Computed values

freestanding 6-cation-layer (-201) slab cleaved from bulk C2/m β-Ga2O3, planes indexed in a 12.2 Å × 3.0 Å × 5.8 Å cell, no surface passivation, after in-plane cell relaxation, using pre-relaxation areas
functional: r²SCAN+rVV10
remark: the same calculation in HSE06 missed its lab check; the k-mesh can miss a band edge
ionisation potential from the bulk valence band maximum averaged over the two faces: 8.30 eV

substitutional N at the O site in low-density amorphous InGaZnO4 (ρ = 5.24 g/cm³), charge +1, as N bonded to an O, with O bonded to Ga at 1.92 Å, In at 2.32 Å, and N bonded to Ga at 1.87 Å, Zn at 2.04 Å, Zn at 2.23 Å
functional: r2SCAN
remark: a learned potential made the glass
d(O–N): 1.484 Å
wavenumber of the highest harmonic normal mode of the defect in a frozen host: 820 cm^-1
net Bader charge of that oxygen atom: -0.88 e
net Bader charge of that nitrogen atom: -0.83 e

CHF3 adsorbed on hydroxylated bixbyite Y2O3(111) with 3.1 × 10¹⁴ bridging OH per cm², undissociated, 0.52 molecules/nm²
functional: r²SCAN+rVV10
sum of the net atomic Bader charges over the adsorbate: -0.06 e
shift in the local vacuum level above the surface upon adsorption: 0.24 eV

amorphous Al2O3 surface with an OH density of 7.2 nm⁻², Mo(CO)6 adsorbed on a full inhibitor layer of butyl(dimethylamino)dimethylsilane (bound by SiMe2(nBu)(NMe2) + H* → SiC6H15* + C2H7N; 2.7 per nm²), less one molecule per cell,, surface cell area 1.11 nm², p = 10 Pa
functional: transition-state theory on ωB97M-V//r²SCAN+rVV10
remark: not checked against measurements; one patch of a glass that a learned potential made; the reference layer relaxed to a lower form; the slab has a lower form; with estimated vibrations
log10 of the equilibrium fractional coverage by the intact molecule at 250 °C, ignoring reactions: -8.4

gas-phase reaction SiCl3(NEtMe) → SiHCl3 + MeN=CHMe
functional: ωB97M-V//PBE0-D3(BJ)
remark: not checked against measurements
one-step activation enthalpy at 298 K: 284.4 kJ/mol
ΔG^‡ for one step at 298 K, 1 bar: 286 kJ/mol
ΔG^‡ for one step at 500 K, 1 bar: 288 kJ/mol
ΔG^‡ for one step at 700 K, 1 bar: 289 kJ/mol

germanium, B_i defect, q = +1, without phonon-carrier scattering
functional: PBEsol (partly with r²SCAN force constants) + T-matrix and Boltzmann transport
remark: the same calculation in r2SCAN missed its lab check on dopants that give free carriers; from a small supercell, whose images affect the defect strongly; the host's gap nearly or wholly closes in this functional; the force constants are rough
defect density threshold for 10% suppression of κph at room temperature: 1.8e+19 cm^-3
defect density threshold for 50% suppression of κph at room temperature: 5.1e+20 cm^-3

hydrogenated amorphous silicon carbonitride (SiCN:H) with 39% H (modelled as Si36N22C28H54), reaction Si-C + NH3 → Si-NH2 + H-C of one molecule with one Si-C bond, at one 1.85 Å bond picked as typical, with the attacked Si bonded to 1 H, 1 N and 2 C, and the leaving C to 1 H and 3 Si at angles of 106°, 110° and 116° to the bond
functional: transition-state theory on r²SCAN+rVV10
remark: not checked against measurements; the glass is a bond-switching model; other bonds change too; no tunnelling or back reaction
decadic logarithm of the kinetic prefactor in s⁻¹ with the zero-point vibrational term at 25 °C: 13.6
lg k at 400 °C (rate constant k in s⁻¹, reactant molecule already beside the bond): -11.9
log10 of the number of reactions per bond per second at 400 °C when equilibrated with the gas at 1 bar: -16.3
decadic logarithm of the kinetic prefactor in s⁻¹ with the zero-point vibrational term at 400 °C: 12.3
lg k at 900 °C (rate constant k in s⁻¹, reactant molecule already beside the bond): -2.0
log10 of the number of reactions per bond per second at 900 °C when equilibrated with the gas at 1 bar: -7.0

SiO2 on (001)-oriented Si with 1.5% compressive biaxial strain applied, Si atom (bonded to 3 Si at 2.31 to 2.37 Å; 0.0 Å from the defect's centre; 0.7 Å into the Si from the interface) at a Si dangling bond (backed by three Si, a centre of the Pb family) (charge -1; 0.7 Å into the Si from the interface) in a stack
functional: HSE06 ΔSCF
remark: atoms' shifts narrowly missed their lab check; one small model of the interface; the frozen core made Si's shifts 12% too large in test molecules
Si 2p BE shift (zero at the mean line inside defect-free Si): -1.49 eV

InP (F-43m) with Ge on 6.25% of the P sites (1.2×10²¹ cm⁻³), periodic array of neutral dopants, at the undoped r2SCAN+rVV10 lattice, no spin-orbit coupling
functional: r2SCAN
remark: not checked against measurements
p/NA: 1

interstitial H in non-crystalline In-Ga oxide of metal ratio In:Ga = 1:5, number of atoms: 180, sample index: 5, Fermi level: CBM, reference: ½H2
functional: HSE06 (relaxed in HSE06)
remark: a learned potential made the glass; not checked against measurements; includes a lasting rearrangement of the glass
formation energy of a hydroxyl with two nearby trapped electrons at the most stable site in charge state -1: 0.26 eV

cyclo[CH2CH2CH2CHCH] on Si-terminated C54 TiSi2(111)
functional: optB88-vdW//rev-vdW-DF2
remark: the same calculation in rev-vdW-DF2 missed its lab check
chemisorption or physisorption energy (negative if bound): -0.76 eV
ΔEf [CH4(g)/H2(g) reference]: 4.04 eV

α-quartz SiO2 (space group P3221), B on Si's site next to a vacancy of O, charge 0, spin 1/2, about C1 symmetry, nucleus: O with 2 Si at 1.61 to 1.63 Å, 1.63 Å from the atom with the most spin
functional: PBEsol on HSE06 geometries
¹⁷O hyperfine coupling (Axx + Ayy + Azz)/3: -50.0 MHz
anisotropic ¹⁷O hyperfine coupling constant b (A∥ = a + 2b): -12.5 MHz
¹⁷O quadrupole coupling constant: -4.93 MHz
N↑ − N↓ in the atom's Voronoi cell: 0.078 electrons

(110)-oriented silicon terminated with one hydrogen per topmost surface atom, reaction Si-H* + MoO2Cl2 → Si-MoO2Cl* + HCl, 1.25 nm² supercell
functional: rev-vdW-DF2//r²SCAN+rVV10
remark: r2SCAN+rVV10 missed its lab check on barriers; a higher saddle may lie on the way; a spin crossing wasn't calculated; from a constrained structure, not a true saddle
reaction barrier from the adsorbed state: 0.95 eV
ETS relative to the separated reactants: 0.62 eV

a free-standing (001) film of 6 cation layers cut from anatase (I41/amd) TiO2, 2×2 cell, with 3 × (O replaced by NH) on each face per 57 Å² cell
functional: one-shot HSE06 on r²SCAN+rVV10 orbitals and geometries
remark: not checked against measurements
γ_surf (mean of both faces, relative to the crystal and free NH3 and H2O at 0 K): 1.75 J/m^2
energy per O-to-NH exchange on the clean film by reaction with NH3 and loss of H2O (products minus reactants): 0.788 eV

PH(SiH3)⁻ + H dissociation channel of isolated PH2(SiH3)⁻
functional: ωB97M-V//ωB97X-D3(BJ)
remark: not checked against measurements; the ion is at best metastable
dissociation energy D_0: 1.00 eV

bare cubic TaN(100), distorted, reacted SiCl4 (split into Si (on N) and 4 × Cl (on Ta)), coverage 0.65 per nm²
functional: r²SCAN on r²SCAN+rVV10 geometries
remark: the thin slab distorts; the surface is metastable, as it has a lower form; other products may be lower
work function (WF) of the surface with the adsorbed species: 4.28 eV

the reaction SiHCl* → SiCl* + H* on Si-terminated HfSi(210) (axes b < c < a)
functional: optB88-vdW//rev-vdW-DF2
remark: not checked against measurements
ΔE_rxn (species adsorbed separately): 0.22 eV

aqueous ligand substitution [Sn(OH)4(H2O)2] + H⁺ + Cl⁻ → [SnCl(OH)3(H2O)2] + H2O
functional: ωB97M-V/SMD//B3LYP-D4 with 12 explicit outer waters plus a DLPNO-CCSD(T) correction found without them
remark: not checked against measurements, and ωB97M-V/SMD's mean absolute error on binding constants is 1.8 log units
decadic logarithm of Keq at 25 °C: 5.0

amorphous In-Ga-Zn-O (In:Ga:Zn = 1:3:6), Zn atom (bonded to 4 O at 1.92 to 1.99 Å), defect-free, melt-quenched sample 1
functional: r2SCAN
remark: such values missed their lab check; a learned potential made the glass
⁶⁷Zn quadrupolar coupling constant C_Q: 25.2 MHz
ηQ: 0.12

Ir(111), with a quarter layer of O in fcc hollows (2×2), Cl atom (in ClHSi; bonded to Si, and to Ir of the surface) of reacted SiH2Cl2 (split into ClHSi (on Ir and O), OH (with O from the slab, with no bond to the surface) and Cl (on Ir)), coverage 0.98 per nm²
functional: r²SCAN+rVV10
remark: other products may be lower
Cl-Si bond distance: 2.21 Å
adsorbate–substrate bond distance d(Cl–Ir): 2.46 Å
height relative to the topmost heavy atom of the surface before adsorption: 1.2 Å

bare Mo(110) surface, ordered monolayer of the thiol C11H24OS (R-SH → RS* + ½ H2, R = 11-hydroxyundecyl), 4.77 molecules per square nanometre, with 1 in the computational cell
functional: optB88-vdW on rev-vdW-DF2 geometries
remark: not checked against measurements; noisy by about 0.05 eV
WF of the uncoated surface: 4.85 eV

gaseous Mo(OiPr)4
functional: PBE0-D3(BJ)
remark: a ground state's spin is unsure
electric dipole moment: 1.07 D
HOMO level: -4.99 eV
computed HOMO/LUMO gap, ΔEH-L: 4.12 eV
zero-point vibrational correction: 1028.8 kJ/mol
entropy at 298 K and standard pressure: 702 J/(mol K)
calculated harmonic wavenumber of the strongest IR absorption band: 991 cm^-1

m-zirconia, Si_Zr–H_i center, C1-symmetric defect with net charge +1
functional: r2SCAN
d(H–O) at the defect: 0.986 Å
H···O distance from the defect H atom to the nearest acceptor it points toward: 1.715 Å
⟨d(Si–O)⟩ over 4 O neighbors of the defect Si: 1.651 Å
total spin magnetic moment: 0 μ_B

otherwise clean GaN(10-10), strained by −3.0% in its plane, reaction CH3* + H* → CH4(g) (recombinative desorption) at two bonded surface atoms (Ga-CH3 and N-H), 1.24 nm² cell
functional: r²SCAN+rVV10
remark: not checked against measurements
ΔE_rxn (separated products): 1.74 eV
ΔEr to the adsorbed product state, prior to desorption: 1.47 eV
desorption energy of the gas-phase product: 0.28 eV